r2SCAN predicts that the neutral K vacancy (6-fold site) in K3Mn2O8 (R-3m) (26-atom supercell) has a DOS within ~0.4 eV of E_F of 0.319 states/eV per atom, a spin polarization near E_F of 63.49 %, a total spin magnetic moment of the cell of 1 μB and a largest local magnetic moment (spin contribution) of 0.423 μB.

vdW-DF-C09 gives a Pb substitutional on Sn in Ni2AuSn (I4/mmm) (1/8 substitution) a DOS within ~0.4 eV of E_F of 0.589 states/eV per atom.

rMS-RPBEl gives a Nb substitutional on Hf in dihafnium sulfide (Hf2S) (P6_3/mmc) (1/16 substitution) a DOS within ~0.4 eV of E_F of 0.512 states/eV per atom.

r2SCAN predicts that an O substitutional on N in NbO-type tungsten mononitride (1/12 substitution) has a DOS within ~0.4 eV of E_F of 0.267 states/eV per atom.

optB86b-vdW gives a Bi substitutional on Pd in kotulskite (palladium monotelluride) (dopant: Bi, 12.5%) a DOS within ~0.4 eV of E_F of 0.558 states/eV per atom.

GFN1-xTB (tight binding) gives the neutral Ti vacancy (site 2 of 2) in Ti2Mo2SSe7 (P3m1) (36-atom supercell) (remark: doubtful: the cells may differ in a second way, such as a distortion that only some of them made, so their differences needn't come from the stated change) a DOS within ~0.4 eV of E_F of 0.600 states/eV per atom.

PBEsol predicts that NbMn2 (P6_3/mmc) has a DOS within ~0.4 eV of E_F of 1.450 states/eV per atom.

SOGGA11 predicts that Ca substituting for Ni in L12 PtNi3 (Pm-3m) (1 in 24) has a DOS within ~0.4 eV of E_F of 1.566 states/eV per atom, a spin polarization near E_F of -45.53 % and a largest local magnetic moment (spin contribution) of 0.761 μB.